Crystal & Symmetry & System & Theory & Calculated band gap [eV] \\
\hline
(010) Ba$_{2}$PdPH surface & P2$_{1}$/m, no. 11 & 8.8 Å thick film & MS2 & 1.15 \\
(110) Mg$_{2}$SSe surface & I-42d, no. 122 & 8.2 Å thick film & HISS & 4.36 \\